Simulation summary

Cd$_{3}$In$_{2}$O$_{8}$Si (Cm), biaxially strained by -2% in the (100) plane by DFT (PBE) → d$_{max}$ from In to its first coordination shell 2.388 Å, strain component in the direction normal to (100) 1.774 %